Simulation summary

triclinic RuSi4P4 (space group P1) by DFT-r2SCAN → shear modulus G 96 GPa, E 231 GPa
triclinic In31HfTe16S32 (space group P1) by r2SCAN+rVV10 → shear modulus G 12 GPa, E 30 GPa
monoclinic CsSb2F7 (space group C2/c) by r2SCAN+rVV10 → shear modulus G 12 GPa, E 31 GPa
tetragonal Ti2Si (space group I4/mcm) by DFT-PBEsol → shear modulus G 106 GPa, E 257 GPa